Computed values

Ta3RhGe2C [Fd-3m] was studied in DFT-PBEsol, where its formation energy from the elements equals -0.60 eV per atom.

CaCo2Si2 [I4/mmm] was studied in DFT-r2SCAN, where its formation energy from the elements equals -0.55 eV per atom.

Within DFT-r2SCAN, MgB16N16 [P2/m] is found to have a formation energy from the elements of -1.31 eV per atom.

Within HSEsol, Pb12Ti11TcO35F [Fmm2] is found to have a formation energy from the elements of -2.37 eV per atom.

Within DFT-HSE06, LaYI2Cl4 [Amm2] is found to have a formation energy from the elements of -2.21 eV per atom.

Within r2SCAN+rVV10, Ca3PdAu2Sn3 [P-62m] is found to have a formation energy from the elements of -0.80 eV per atom.

BaBiSbO6 [P312] was studied in DFT-r2SCAN, where its formation energy from the elements equals -1.78 eV per atom.

LaBS3 [Pna21] was studied in DFT-r2SCAN, where its formation energy from the elements equals -1.56 eV per atom.

stannite Cu2ZnGeS4 [I-42m] was studied in DFT-r2SCAN, where its formation energy from the elements equals -0.56 eV per atom.

ScTh3N5 [P3m1] was studied in HSEsol, where its formation energy from the elements equals -1.72 eV per atom.

Within DFT-r2SCAN, Hf6Zr4SnO21 [P-1] is found to have a formation energy from the elements of -3.60 eV per atom.

Within DFT-r2SCAN, Zr2InCSb [P3m1] is found to have a formation energy from the elements of -0.58 eV per atom.

LiWO3 [P21/c] was studied in r2SCAN+rVV10, where its formation energy from the elements equals -2.31 eV per atom.

Sr3CdO4 [Pm-3m] was studied in DFT-HSE06, where its formation energy from the elements equals -2.30 eV per atom.

Mg6HgH12 [R-3] was studied in DFT-r2SCAN, where its formation energy from the elements equals -0.18 eV per atom.

Within DFT-HSE06, CaLa2ZrO6 [P21/c] is found to have a formation energy from the elements of -3.48 eV per atom.

Al6C3N2 [R-3m] was studied in DFT-r2SCAN, where its formation energy from the elements equals -0.64 eV per atom.

B2 LaIn was studied in DFT-r2SCAN, where its formation energy from the elements equals -0.64 eV per atom.

TlSc3S5 [Pnma] was studied in r2SCAN+rVV10, where its formation energy from the elements equals -1.95 eV per atom.

Within DFT-r2SCAN, Sr2TaO3N [Immm] is found to have a formation energy from the elements of -2.75 eV per atom.

ScHfRe3Al [P-3m1] was studied in DFT-r2SCAN, where its formation energy from the elements equals -0.50 eV per atom.

K4ZnO3 [P-1] was studied in DFT-r2SCAN, where its formation energy from the elements equals -1.39 eV per atom.

Sb2SiO5 [P21] was studied in DFT-r2SCAN, where its formation energy from the elements equals -1.96 eV per atom.

CuScTiO4 [C2/m] was studied in r2SCAN+U, where its formation energy from the elements equals -2.90 eV per atom.